First-principles data

crystal, symmetry, system, method, remark, result
Cd2AsCl, P3m1, "+2.4% biaxial strain in the (0001) plane, other dimensions held", PW91, doubtful, energy difference ΔE with respect to the unstrained lattice 8.283 meV/atom
PbBi2Te4, I-4m2, -, GFN1-xTB (tight binding), -, mean atomic volume 32.3 A^3/atom